Simulation summary

Compound  Space group  Method  E_form [eV per atom]
LaPbBi2  P4/mmm  MS-PBEl  -0.60
cubic Mn₂RuIn  No. 216  SOGGA  0.16
trigonal SrMgAg₂Ga₂  No. 164  DFT-r2SCAN  -0.33
monoclinic IrZrTe₄  No. 10  rVV10  -0.43